Computed values

Ga₁₂Lu₄Ni (Im3̄m)
functional: r²SCAN
elastic stiffness constant C11: 167 GPa
elastic stiffness constant C12: 51.6 GPa
elastic stiffness constant C44: 61.2 GPa